Simulation summary

Ge5Si3 [P3m1, #156], Al dopant on a Ge site (Al_Ge) (site 3 of 5), 20% Al; r2SCAN meta-GGA; unit-cell edge length a 3.903 Å; lattice constant c 13.25 Å; average distance from the dopant site to its 4 nearest neighbors 2.495 Å; change in average atomic volume 0.879 %
TiFeB2 [Pmn21], (100) surface, 9.1 Å film; r2SCAN meta-GGA (remark: not the ground state; doubtful); electron work function 4.15 eV